DFT results

1. triclinic Li2CoFeAlS5 [P1]: the RPA on formation and cohesion (on r²SCAN's orbitals) atomisation energy per atom within the random phase approximation (RPA) 3.85 eV per atom
2. Cr2Sn2S5 [P1]: r²SCAN+rVV10 (remark: the magnetic order is undecided) net magnetization 0.67 μ_B/atom
3. orthorhombic Ti6Ge5 [Ibam], (1 0 1) face: DFT (r2SCAN) surface energy γ 1.71 J m⁻²
4. monoclinic CsCuFe2Se4 [P2]: DFT (r2SCAN) volume 29.8 Å^3/atom